Simulation summary

isolated Nb adatom on O-covered Mo(110) (0.5 ML O in threefold hollows, 2×1 structure), incl. any reaction with the surface
functional: GGA-PBEsol
remark: the same calculation in r2SCAN+rVV10 missed its lab check; it reacts with the surface, and a lower structure may well be missing; the program warned about an electronic state
energy required to remove the adatom from the surface to vacuum as a free atom: 6.48 eV

single Pt adatom on bare C54-TiSi2(001), incl. any reaction with the surface
functional: r2SCAN+rVV10
remark: this method missed its lab check; it reacts with the surface, and a lower structure may well be missing; the thin slab distorts; the surface is metastable, as it has a lower form
energy required to remove the adatom from the surface to vacuum as a free atom: 6.87 eV

single bismuth adatom on a bare ZrN(100) surface, before reaction with the surface
functional: GGA-PBEsol
remark: the same calculation in r2SCAN+rVV10 missed its lab check
energy required to remove the adatom from the surface to vacuum as a free atom: 3.09 eV

single indium adatom on a bare TaC(100) surface, before reaction with the surface
functional: r2SCAN+rVV10
remark: this method missed its lab check
energy required to remove the adatom from the surface to vacuum as a free atom: 2.47 eV

single Ni adatom on hydroxylated monoclinic HfO2(-111), with 2.3 terminal OH and 2.3 bridging OH per nm², before reaction with the surface
functional: HSE06+D3(BJ)//r2SCAN+rVV10
remark: the same calculation in r2SCAN+rVV10 missed its lab check
energy required to remove the adatom from the surface to vacuum as a free atom: 2.01 eV